Simulation summary

[r2SCAN] V3S (space group P42/nbc), dilute Mg solute on V's site: heat of solution at saturation = 2.19 eV, change of volume = 4.1 Å³ per solute atom